Simulation summary

BaAgF6 [R-3m] by LDA (remark: doubtful: it includes the strain energy of another functional's geometry) → ΔHf -2.2 eV atom⁻¹
Lu3Ru2In [No. 123] by PBEsol → electronic density of states near the Fermi level (within about 0.4 eV) 0.504 states/eV per atom, maximum phonon frequency at Γ (simulation cell) 167.6 1/cm
MgBi2Te4 [No. 166], applied [0001]–[1-100] shear of +3.6% by HSE06+D3(BJ) → min. optical phonon freq. at Γ (imag. as negative) 30.18 1/cm
In4NPAs2 [No. 38] by GFN1-xTB (tight binding) (remark: without LO-TO splitting) → top zone-centre optical mode 373 1/cm
BaHBrCl [Pm] by r²SCAN → cell volume per atom 27 Å³ per atom
chalcopyrite ZnGeSb2 by rev-vdW-DF2 → cell volume per atom 30 Å³ per atom
BaRuIn3 [No. 221] by PBEsol → electronic density of states near the Fermi level (within about 0.2 eV) 0.608 states/eV per atom, polycrystalline shear modulus in the Voigt-Reuss-Hill approximation 32.81 GPa, Hill-averaged Young's modulus 84.88 GPa, c11 176.5 GPa, c12 14.46 GPa, c44 16.03 GPa
HfCrSi2C4 [No. 156] by WC → electronic density of states near the Fermi level (within about 0.2 eV) 0.210 states/eV per atom, spin polarization near EF 11.84 %, maximum local spin moment 1.458 Bohr magnetons
Ca4Ir2InGaN2 [No. 139] by HISS → compression modulus 83 GPa
Cd2Ge [No. 225] by r²SCAN → ΔHf 0.1 eV atom⁻¹
Ba2RuZnO6 [No. 225], -2% strain applied along the [111] axis by r²SCAN (remark: not the ground state) → net magnetic moment μ 0.2 μB per atom
Co2ZnPb [No. 71] by r²SCAN → electronic density of states near the Fermi level (within about 0.4 eV) 0.787 states/eV per atom, spin polarization near EF -39.20 %, maximum phonon frequency at Γ (simulation cell) 201.7 1/cm, maximum local spin moment 0.912 Bohr magnetons